Calculated properties

| compound | space group | system | functional | result |
|---|---|---|---|---|
| CoIrRuW | Pmmm, #47 | uniaxially strained by +1.5% along [100] | optB88-vdW | density of states within about 0.2 eV of the Fermi energy 0.549 states/eV per atom; avg. Fermi velocity v_F 4.606 10⁵ m/s; strain-induced change in total energy 3.251 meV atom⁻¹; uniaxial tensile stress (negative in compression) 4.955 GPa |
| tungsten mononitride | I4/mmm, #139 | under biaxial strain of -1.2% in the (001) plane | DFT (LDA) | density of states within about 0.2 eV of the Fermi energy 0.352 states/eV per atom; strain-induced change in total energy 7.877 meV atom⁻¹; mean in-plane normal stress in the tension-positive convention -9.446 GPa |
| Mn4HgPb | P-6m2 | -1.2% biaxial strain in the (10-10) plane | DFT (LDA) | density of states within about 0.2 eV of the Fermi energy 1.034 states/eV per atom; electron spin polarization in an energy window around E_F 18.66 %; maximum local spin moment 3.110 μB |
| TaOTe | Pmn2₁, #31 | - | DFT-PBEsol | density of states within about 0.2 eV of the Fermi energy 0.610 states/eV per atom |